Simulation summary

1. Sn2Mn (I4/mcm), (101) slab: r2SCAN electron work function 4.16 eV
2. Mg2Te3O8 (C2/c): r2SCAN with the gap of HSE06, with independent particles film extinction coefficient at 532 nm 0.00, n_film(532 nm) 1.98